Crystal; Space group; System; Method; Remark; Energy of formation [eV]
LaB6; Pm-3m; neutral La vacancy, 28-atom cell, B-rich; LDA; doubtful: it includes the strain energy of another functional's geometry; 0.89
pyrite-type PtP2; Pa-3; neutral Pt vacancy, 24-atom cell, Pt-rich; revTPSS; doubtful: it includes the strain energy of another functional's geometry; 5.79